DFT results

Compound; Space group; System; Functional; Remark; Result
trigonal Pt3 Si1 Sn2 Ti3; P3m1, No. 156; -; DD-RSH-CAM; -; calculated band gap E_g 1.11 eV
trigonal O3 Rb2 Te1; P321, No. 150; lattice parameters set to Cs2TeO3 values; DFT (PBEsol); -; "lowest optical phonon frequency at Γ (imaginary shown as negative) 16.19 1/cm; average electronic part of the relative permittivity 2.657; zero-frequency electronic refractive index (directional average) 1.630; n_e − n_o -0.041"
trigonal Ga1 In2 N3; P3m1, No. 156; -; DFT (r2SCAN); -; "lowest optical phonon frequency at Γ (imaginary shown as negative) 71.20 1/cm; average lattice thermal conductivity at 300 K 56.45 W/(m K); lattice thermal conductivity κ_⊥ (normal to c) at 300 K 59.23 W/(m K); lattice thermal conductivity in the c direction at 300 K 50.90 W/(m K); mean phonon thermal conductivity κ_ph at 300 K, excluding phonon-isotope scattering 57.70 W/(m K)"
monoclinic Al1 In3 N3 Sb1; Cm, No. 8; -; DFT (r2SCAN); -; "density 6.280 g/cm3; average nearest-neighbor distance 2.105 Å; lattice parameter along the a axis 7.640 Å; length of lattice vector b 7.441 Å; lattice parameter c 6.117 Å; lattice angle β of the conventional cell 125.5 °"
2H delafossite YCuO2; -; -; CAM-B3LYP; -; "strong-absorption onset (α = 10 μm⁻¹) 7.336 eV; reflectance R at λ = 589 nm 8.366 %; n(589 nm) 1.814; 589 nm extinction coefficient 0.000; n(193 nm) 2.180; 193 nm extinction coefficient 0.000"
tetragonal Br1 La1 O2 Pb1; I4mm, No. 107; +1% (001) biaxial strain; DFT (r2SCAN); -; "E(ε) − E(0) 1.677 meV per atom; direction-averaged in-plane stress σ_ip (positive for tension) 1.194 GPa"
tetragonal K4 Na4 O1 S1 Se2; I4mm, No. 107; -; DFT (PBEsol); -; E_form -1.06 eV atom⁻¹
rhombohedral Cu3 S3 Ta1 Te1; R3m, No. 160; -; DFT (LDA); without LO-TO splitting; maximum zone-center phonon frequency (no LO-TO splitting) 416 1/cm